Calculated properties

Formula & Symmetry & Case & Theory & Remark & Result \\
\hline
tetragonal Al$_4$Cu$_3$Ru & P4/mmm & - & SOGGA & - & frequency of the lowest Γ-point optical mode (negative values denote imaginary frequencies) 102.4 cm^-1 \\
rhombohedral TaAgCl$_6$ & R$\bar{3}$ & +0.75% biaxial strain in the (0001) plane & r2SCAN meta-GGA & - & frequency of the lowest Γ-point optical mode (negative values denote imaginary frequencies) 45.81 cm^-1 \\
rhombohedral MgGeS$_2$ & R$\bar{3}$m & - & PET-OMat-S (machine-learned potential) & - & frequency of the lowest Γ-point optical mode (negative values denote imaginary frequencies) 59.03 cm^-1 \\
EuLa2O4I & P4/mmm & - & DFT (PBEsol) & - & frequency of the lowest Γ-point optical mode (negative values denote imaginary frequencies) 45.10 cm^-1 \\
orthorhombic ordered Rb$_{0.75}$K$_{0.25}$I & Cmmm & -2% biaxial strain in the (001) plane & DFT (PBEsol) & - & frequency of the lowest Γ-point optical mode (negative values denote imaginary frequencies) 20.30 cm^-1; ⟨ε$_∞$⟩ 2.928; static refractive index n(0) averaged over directions 1.711 \\
orthorhombic AlAuO$_2$ & Pna2$_1$ & - & r2SCAN meta-GGA & - & frequency of the lowest Γ-point optical mode (negative values denote imaginary frequencies) 49.45 cm^-1 \\
tetragonal GaNi$_2$IrB & P4/mmm & - & HSE06 hybrid DFT & - & frequency of the lowest Γ-point optical mode (negative values denote imaginary frequencies) 77.66 cm^-1 \\
InYTe2 & R3m & on the lattice of InBiTe2 & DFT (PBEsol) & - & frequency of the lowest Γ-point optical mode (negative values denote imaginary frequencies) 55.67 cm^-1 \\
orthorhombic AlY$_2$Si$_2$ & Immm & +1% biaxial strain in the (001) plane, other dimensions held & PET-OMAD-S (machine-learned potential) & - & frequency of the lowest Γ-point optical mode (negative values denote imaginary frequencies) 136.3 cm^-1 \\
triclinic ordered CdAl$_{0.75}$Ga$_{0.25}$AsO & P1 & - & DFT (PBEsol) & - & frequency of the lowest Γ-point optical mode (negative values denote imaginary frequencies) 49.12 cm^-1 \\
trigonal Al$_2$Ga$_2$N$_3$As & P3m1 & +3% biaxial strain in the (0001) plane, other dimensions held & DFT (PBEsol) & - & frequency of the lowest Γ-point optical mode (negative values denote imaginary frequencies) 61.80 cm^-1 \\
trigonal Ca$_2$SF$_2$ & P$\bar{3}$m1 & +1.5% shear strain between [0001] and [1-100] & PET-OMat-S (machine-learned potential) & - & frequency of the lowest Γ-point optical mode (negative values denote imaginary frequencies) 144.7 cm^-1 \\
tetragonal Sn$_3$Si$_{11}$ & I$\bar{4}$m2 & - & r2SCAN meta-GGA & - & frequency of the lowest Γ-point optical mode (negative values denote imaginary frequencies) 54.23 cm^-1; lattice thermal conductivity at 300 K, averaged over x, y and z 35.97 W/(m K); in-plane (⊥ c) lattice thermal conductivity at 300 K 46.00 W/(m K); average κ$_L$ at 300 K (isotopically pure) 39.60 W/(m K) \\
monoclinic Sr$_4$AsSbBr$_2$ & P2/m & - & PET-OMat-S (machine-learned potential) & - & frequency of the lowest Γ-point optical mode (negative values denote imaginary frequencies) 35.90 cm^-1 \\
trigonal ordered ZnSe$_{0.5}$Te$_{0.5}$ & P3m1 & at 0.5 GPa & DFT (PBEsol) & - & frequency of the lowest Γ-point optical mode (negative values denote imaginary frequencies) 27.53 cm^-1 \\
SrCu2F6 & P-31m & on the lattice of SrNi2F6 & PET-OMat-S (machine-learned potential) & - & frequency of the lowest Γ-point optical mode (negative values denote imaginary frequencies) -226.8 cm^-1 \\
Ru (ruthenium metal) & - & -3% uniaxial strain along [11-20] & DFT (PBEsol) & - & frequency of the lowest Γ-point optical mode (negative values denote imaginary frequencies) 196.8 cm^-1 \\
cubic SnAuPdZr & F$\bar{4}$3m & - & HSE06 hybrid DFT & - & frequency of the lowest Γ-point optical mode (negative values denote imaginary frequencies) 83.42 cm^-1 \\
tetragonal Zn$_2$FeY$_3$ & P4/mmm & - & HSE06 hybrid DFT & doubtful: the cell isn't fully relaxed & frequency of the lowest Γ-point optical mode (negative values denote imaginary frequencies) 75.25 cm^-1 \\
HfZr2N & C2 & - & MACE-MPA-0 (machine-learned potential) & - & frequency of the lowest Γ-point optical mode (negative values denote imaginary frequencies) 77.43 cm^-1 \\
tetragonal NbCo$_2$Si$_2$ & I4/mmm & +2.4% biaxial strain in the (100) plane & r2SCAN meta-GGA & - & frequency of the lowest Γ-point optical mode (negative values denote imaginary frequencies) 137.8 cm^-1 \\
tetragonal GaZn$_2$AgSe$_4$ & I$\bar{4}$2m & +1.2% uniaxial strain along [110] & DFT (PBEsol) & - & frequency of the lowest Γ-point optical mode (negative values denote imaginary frequencies) 44.80 cm^-1 \\
tetragonal ordered InP$_{0.2}$As$_{0.8}$ & I$\bar{4}$m2 & -1.2% biaxial strain in the (001) plane & SOGGA11 & - & frequency of the lowest Γ-point optical mode (negative values denote imaginary frequencies) 19.26 cm^-1 \\
monoclinic ordered BeSnP$_{0.5}$As$_{1.5}$ & C2 & +3% biaxial strain in the (001) plane & r2SCAN meta-GGA & - & frequency of the lowest Γ-point optical mode (negative values denote imaginary frequencies) 89.90 cm^-1 \\